Calculated properties

| Compound | Space group | Case | Method | Remark | Result |
|---|---|---|---|---|---|
| α-MoO3 | Pnma | interstitial Al | HSE06 | a lower state may be missing; a charge may not be stable; the host's gap is unsure; this method missed its lab check | transition level above valence band (+2/+1) 2.45 eV; transition level below conduction band (+2/+1) 1.06 eV; transition level above valence band (+1/0) 2.66 eV; transition level below conduction band (+1/0) 0.86 eV |
| cubic Sc2O3 | Ia-3 | interstitial K | r²SCAN with HSE06 band edges | the carriers may be the host's own; a lower state may be missing; the host's gap may be too narrow; the carriers probably lie mostly on the host's atoms | transition level above valence band (+1/0) 4.71 eV; transition level below conduction band (+1/0) 0.99 eV |
| monoclinic ZrO₂ | - | (Al_Zr + C_O) complex, energetically preferred configuration in each charge state | DD-r²SCAN | not checked against measurements | transition level above valence band (+2/+1) 3.72 eV; pressure coefficient of the transition level's height above the valence band (+2/+1) -6 meV/GPa; pressure coefficient of the transition level's depth below the conduction band (+2/+1) 8 meV/GPa |
| an adatom of Al on free-standing monolayer GeS (puckered) | - | - | HSE06 | the defect holds the carrier little better than the perfect sheet does; such values missed their lab check | transition level above valence band (+2/+1) -0.50 eV; transition level below conduction band (+2/+1) 2.96 eV; transition level relative to the vacuum level (+2/+1) -6.09 eV |
| cubic ordered Ga₀.₈₇₅Al₀.₁₂₅As | F4̄3m, no. 216 | Ca_Ga, ordered alloy, 24g site, 4 As neighbours at a mean 2.46 Å | r²SCAN with HSE06 band edges | spin-orbit coupling matters here, and is left out; this method missed its lab check | transition level above valence band (0/-1) 0.16 eV; transition level below conduction band (0/-1) 1.32 eV |
| 3C-GaP | - | Mo_Ga, N↑ − N↓ equivalent to 2 μB at q = +1 and 1 μB at q = 0 | DD-r²SCAN | - | transition level above valence band (+1/0) 1.02 eV; transition level below conduction band (+1/0) 1.34 eV |
| monoclinic As2Se3 | P21/c | Ba on As's site, on the 4e site with 3 Se neighbours at a mean 2.42 Å | r²SCAN+rVV10 with HSE06 band edges | this method missed its lab check | transition level above valence band (+1/-1) 0.84 eV; transition level below conduction band (+1/-1) 1.15 eV |
| Aurivillius-phase Ta₂Bi₂SrO₉ | Cmc2₁, no. 36 | Mn_Bi | r²SCAN with HSE06 band edges | less sure for a partly filled d or f shell; the host's gap is unsure; this method missed its lab check | transition level above valence band (0/-1) 2.82 eV; transition level below conduction band (0/-1) 0.95 eV |
| h-BN | - | V_B, total magnetization (μB): 1 for q = -2, 0 for q = -3, metastable minimum for q = -3 | HSE06 | an unsure charge correction | transition level above valence band (-2/-3) 4.98 eV; transition level below conduction band (-2/-3) 0.56 eV |
| corundum (Al₂O₃) | - | (Y_Al + V_O) complex, N↑ − N↓ equivalent to 1 μB at q = +1 and 0 μB at q = 0 | DD-r²SCAN | - | transition level above valence band (+1/0) 5.51 eV; transition level below conduction band (+1/0) 4.64 eV |
| tetragonal TiBaO₃ | - | C_O, Wyckoff 2c, CN = 2 (Ti), d_avg = 1.99 Å | DD-RSH-CAM | the perfect host is probably unstable at 0 K; an unsure finite-size correction | transition level above valence band (+6/+4) 3.05 eV; transition level below conduction band (+6/+4) 1.27 eV |
| Zn4SeS3 | P-43m | H on Se's site, an ordered alloy | DD-RSH-CAM | this method missed its lab check | transition level above valence band (+1/-1) 2.75 eV; transition level below conduction band (+1/-1) 0.96 eV |
| orthorhombic Sb₂S₃ | - | Ptᵢ | r²SCAN+rVV10 with HSE06 band edges | a lower state may be missing; spin-orbit coupling matters here, and is left out; less sure for a partly filled d or f shell | transition level above valence band (+4/0) 0.66 eV; transition level below conduction band (+4/0) 1.16 eV; transition level above valence band (0/-2) 1.18 eV; transition level below conduction band (0/-2) 0.65 eV |
| an extra Y atom in amorphous AlN | - | mean over cells' lowest sites | r²SCAN+rVV10 on r²SCAN geometries | not checked against measurements; a learned potential made the glass; a charge between them is left out, as it didn't stay on the guest | transition level above valence band (+3/+1) 1.03 eV |
| ordered Hf₀.₅Zr₀.₅O₂ | P1̄, no. 2 | Se_O, at the 2i position of the ordered alloy, a site surrounded by 1 Hf, 2 Zr and 1 O atoms at 2.20 Å on average | G0W0@r²SCAN + r²SCAN relaxation energies | the host's gap may be too narrow; not converged with the cell's size; not checked against measurements | transition level above valence band (+2/0) 2.34 eV |
| an extra Ag atom in amorphous InGaZnO4 | - | mean over cells' lowest sites | PBEsol on r²SCAN geometries | not checked against measurements; a learned potential made the glass | transition level above valence band (+2/+1) 0.24 eV |
| monoclinic HfO2 | P21/c | Lu on Hf's site next to Nb on Hf's site, in its lowest form at each charge | HSE06 | not checked against measurements | transition level above valence band (+1/0) 0.29 eV; pressure coefficient of the transition level's height above the valence band (+1/0) -2 meV/GPa; pressure coefficient of the transition level's depth below the conduction band (+1/0) 3 meV/GPa |
| α-TeO₂ | P4₁2₁2, no. 92 | vanadium substituting for tellurium | HSE06 | less sure for a partly filled d or f shell; the host's gap may be too narrow; this method missed its lab check | transition level above valence band (+1/0) 1.87 eV; transition level below conduction band (+1/0) 2.32 eV; transition level above valence band (0/-1) 2.31 eV; transition level below conduction band (0/-1) 1.89 eV; transition level above valence band (-1/-3) 3.11 eV; transition level below conduction band (-1/-3) 1.09 eV |
| interstitial O in amorphous InGaZnO4 (cooled at 270 K/ps) | - | at a site where it rests at charge 0 as a peroxide ion, with O bonded to Ga at 1.84 Å, Zn at 2.01 Å, and O bonded to In at 2.13 Å | HSE06 | a learned potential made the glass; not checked against measurements, and a related check on crystals missed; one site in one model | transition level above valence band (0/-2) 1.20 eV |
| cubic Dy₂O₃ | - | Moᵢ | r²SCAN with HSE06 band edges | a lower state may be missing; less sure for a partly filled d or f shell; a charge may not be stable; the host's gap may be too narrow | transition level above valence band (+2/+1) 3.16 eV; transition level below conduction band (+2/+1) 2.30 eV |
| extra Ag atom in OSG (SiCOH) with a methyl group on every Si | - | mean of per-cell minimum-energy sites | HSE06 on r²SCAN geometries | not checked against measurements; the glass is a bond-switching model; an electronic state is unsure; this method may prefer other sites; inside a band | transition level above valence band (+2/+1) -0.90 eV |
| tetragonal ZrSiO₄ | I4₁/amd, no. 141 | Re_Zr | DD-RSH-CAM | spin-orbit coupling matters here, and is left out; less sure for a partly filled d or f shell | transition level above valence band (0/-1) 5.82 eV; transition level below conduction band (0/-1) 2.18 eV |
| ceria (CeO₂) | Fm3̄m, no. 225 | Pt_Ce | r²SCAN with HSE06 band edges | spin-orbit coupling matters here, and is left out; less sure for a partly filled d or f shell; r2SCAN misplaces the host's 4f levels; the host's gap may be too narrow | transition level above valence band (+3/+2) 1.00 eV; transition level below conduction band (+3/+2) 2.63 eV; transition level above valence band (+2/0) 1.21 eV; transition level below conduction band (+2/0) 2.42 eV; transition level above valence band (0/-2) 2.06 eV; transition level below conduction band (0/-2) 1.57 eV |
| orthorhombic Si₂ON₂ | Cmc2₁, no. 36 | B_O | HSE06 | the host's gap may be too narrow | transition level above valence band (-1/-2) 5.21 eV; transition level below conduction band (-1/-2) 1.39 eV; transition level above valence band (-2/-3) 6.04 eV; transition level below conduction band (-2/-3) 0.55 eV |
| diamond (C) | - | (As_C + Hᵢ) complex, N↑ − N↓ equivalent to 0 μB at q = +2 and 1 μB at q = +1 | HISS | the pair isn't bound at some charges; this method missed its lab check | transition level above valence band (+2/+1) 0.92 eV; transition level below conduction band (+2/+1) 5.10 eV |
| cubic ordered Mg₀.₇₅Cd₀.₂₅Te | P4̄3m, no. 215 | Fe_Mg, atomically ordered alloy | DD-RSH-CAM | spin-orbit coupling matters here, and is left out; less sure for a partly filled d or f shell; this method missed its lab check | transition level above valence band (+1/0) 0.29 eV; transition level below conduction band (+1/0) 3.07 eV |
| zinc-blende GaAs | F-43m | Pd on Ga's site, in its lowest form at each charge | HSE06 | the spin is unsure | transition level above valence band (0/-1) 0.61 eV; pressure coefficient of the transition level's height above the valence band (0/-1) -1 meV/GPa; pressure coefficient of the transition level's depth below the conduction band (0/-1) 118 meV/GPa |
| quartz (SiO₂) | P3₂21, no. 154 | (V_O + Hᵢ) complex, total magnetization (μB): 1 for q = 0, 0 for q = -1, metastable minimum for q = 0 | DD-r²SCAN | one charge is never the lowest (negative U) | transition level above valence band (0/-1) 7.10 eV; transition level below conduction band (0/-1) 3.48 eV |
| an extra Ag atom in phosphosilicate glass with one P to eight Si | - | mean over cells' lowest sites | PBEsol on r²SCAN geometries | not checked against measurements; the glass is a bond-switching model | transition level above valence band (+1/-1) 3.59 eV |
| an extra Tl atom in amorphous Al2O3 | - | mean over cells' lowest sites | r²SCAN+rVV10 on r²SCAN geometries | not checked against measurements; a learned potential made the glass | transition level above valence band (+3/+1) 0.15 eV |
| diamond cubic Si | Fd3̄m, no. 227 | (C_Si + Sb_Si) complex, N↑ − N↓ equivalent to 1 μB at q = 0 and 0 μB at q = -1 | HSE06 | - | transition level above valence band (0/-1) 1.12 eV; transition level below conduction band (0/-1) 0.02 eV |
| MgZn7Se8 | F-43m | interstitial C, an ordered alloy | r²SCAN with HSE06 band edges | a lower state may be missing; the host's gap may be too narrow | transition level above valence band (+2/+1) 0.43 eV; transition level below conduction band (+2/+1) 2.06 eV; transition level above valence band (+1/0) 1.01 eV; transition level below conduction band (+1/0) 1.48 eV; transition level above valence band (0/-1) 1.99 eV; transition level below conduction band (0/-1) 0.51 eV |